First-principles data

According to r2SCAN+rVV10, OsSe2Cl12 (Fdd2) has a hole mass (along b) of 4.4 m_e and a hole mass (along a) of 6.2 m_e.
According to r2SCAN+rVV10, monoclinic AlBaBrCl4 (C2/m) has a hole mass (along c) of 1.9 m_e.
According to r2SCAN+rVV10, CuCd3Cl8 (C2/m) has a hole mass (along b) of 2.0 m_e and a hole mass (along c) of 2.2 m_e.
According to r2SCAN+rVV10, triclinic C16H10Br12 (P-1) has a hole mass (at 14° from the normal to the ac plane) of 2.1 m_e, a hole mass (at 21° from [101]) of 7.2 m_e and a hole mass (at 14° from [10−1]) of 14 m_e.
At the r2SCAN+U+rVV10 level, Tl2CaMnBr6 (R-3) shows a hole mass (in the ab plane) of 2.2 m_e and a hole mass (along c) of 5.1 m_e.
At the r2SCAN+rVV10 level, tetragonal CsTe2Tl (I4/mcm) shows a hole mass (in the ab plane) of 0.98 m_e and a hole mass (along c) of 0.96 m_e.
According to r2SCAN, swedenborgite Be4NaO7Sb has a hole mass (in the ab plane) of 9.3 m_e and a hole mass (along c) of 2.5 m_e.
According to r2SCAN, tetragonal calcium hafnate (P4mm) has a hole mass (in the ab plane) of 2.4 m_e and a hole mass (along c) of 1.1 m_e.
According to r2SCAN+rVV10, monoclinic Ba5Bi2 (C2/c) has a hole mass (at 8° from [101]) of 1.0 m_e, a hole mass (along b) of 1.3 m_e and a hole mass (at 28° from c) of 1.6 m_e.
According to r2SCAN+rVV10, Tl2SnBr6 (I4/m) has a hole mass (in the ab plane) of 1.6 m_e and a hole mass (along c) of 0.97 m_e.
According to r2SCAN+U, double perovskite CaMnO6Ti2 (P4_2mc) has a hole mass (in the ab plane) of 2.7 m_e.
According to r2SCAN, monoclinic Cu2Na2NpS4 (C2/m) has a hole mass (along b) of 0.39 m_e, a hole mass (at 2° from a) of 2.3 m_e and a hole mass (at 2° from the normal to the ab plane) of 23 m_e.
At the r2SCAN+rVV10 level, Ba2OIF (Cmme) shows a hole mass (along a) of 1.7 m_e and a hole mass (along b) of 5.0 m_e.
According to r2SCAN+rVV10, CaFe2O4-type BaDy2S4 has a hole mass (along a) of 0.50 m_e, a hole mass (along c) of 1.7 m_e and a hole mass (along b) of 2.4 m_e.
According to r2SCAN+U, triclinic lithium nickel borate (P-1) has a hole mass (at 9° from [10−1]) of 2.8 m_e, a hole mass (at 22° from the normal to the ac plane) of 3.9 m_e and a hole mass (at 12° from [1−11]) of 25 m_e.
According to r2SCAN, orthorhombic H2O5Sr3V2 (Immm) has a hole mass (along b) of 1.8 m_e, a hole mass (along a) of 5.4 m_e and a hole mass (along c) of 17 m_e.
At the r2SCAN+U+rVV10 level, triclinic Br8Mn7O18Sb10 (P-1) shows a hole mass (at 17° from [011]) of 20 m_e and a hole mass (at 17° from [01−1]) of 37 m_e.
At the r2SCAN level, triclinic CoPaS4U (P-1) shows a hole mass (at 9° from [11−1]) of 2.0 m_e, a hole mass (at 8° from [011]) of 2.7 m_e and a hole mass (at 23° from [1−10]) of 5.0 m_e.
At the r2SCAN+rVV10 level, orthorhombic niobium pentafluoride (Pnma) shows a hole mass (along c) of 12 m_e and a hole mass (along b) of 25 m_e.
According to r2SCAN, monoclinic Cs2O12W3Zr (C2) has a hole mass (at 6° from the normal to the ab plane) of 1.7 m_e, a hole mass (along b) of 6.8 m_e and a hole mass (at 6° from a) of 7.5 m_e.
According to r2SCAN+U, triclinic Dy5O12V2 (P-1) has a hole mass (along a) of 3.3 m_e.
According to r2SCAN, monoclinic AgHfO5P (C2/c) has a hole mass (at 11° from the normal to the bc plane) of 7.6 m_e, a hole mass (at 11° from c) of 8.7 m_e and a hole mass (along b) of 18 m_e.
According to r2SCAN+rVV10, tetragonal Br2Cl2Fr2Pb (I4/mmm) has a hole mass (in the ab plane) of 0.28 m_e.
At the r2SCAN level, monoclinic cesium hydrogen sulfate (P2_1/m) shows a hole mass (at 3° from a) of 17 m_e and a hole mass (along b) of 26 m_e.
According to r2SCAN, UP2O8Cl (C2/m) has a hole mass (at 9° from c) of 37 m_e.
At the r2SCAN+rVV10 level, monoclinic C5H9NOS (P2_1/c) shows a hole mass (at 2° from c) of 2.8 m_e, a hole mass (along b) of 15 m_e and a hole mass (at 2° from the normal to the bc plane) of 16 m_e.
At the r2SCAN+rVV10 level, SrB2H6 (R3m) shows a hole mass (in the ab plane) of 6.0 m_e and a hole mass (along c) of 0.92 m_e.
At the r2SCAN level, rhombohedral BBrCa2N2 (R-3m) shows a hole mass (in the ab plane) of 4.2 m_e.
At the r2SCAN+rVV10 level, orthorhombic CaSn3Te4 (Cmmm) shows a hole mass (along c) of 0.035 m_e, a hole mass (along b) of 0.053 m_e and a hole mass (along a) of 0.067 m_e.
According to r2SCAN+rVV10, monoclinic Rb2S6Sc2Sn (C2/m) has a hole mass (along b) of 0.68 m_e, a hole mass (along a) of 0.96 m_e and a hole mass (normal to the ab plane) of 45 m_e.
At the r2SCAN level, monoclinic In2Na2S6Te (C2/m) shows a hole mass (at 2° from the normal to the bc plane) of 0.82 m_e, a hole mass (along b) of 1.6 m_e and a hole mass (at 2° from c) of 2.5 m_e.
According to r2SCAN+rVV10, C22H28N2O2S2 (C2) has a hole mass (at 25° from the normal to the ab plane) of 4.2 m_e, a hole mass (at 8° from [10−1]) of 7.4 m_e and a hole mass (along b) of 29 m_e.